Calculated properties

Formula; Functional; Remark; Energy of mixing from InP and GaP in the F-43m structure [meV/atom]
CuAu-type InGaP2; LDA; doubtful: it includes the strain energy of another functional's geometry; 25.28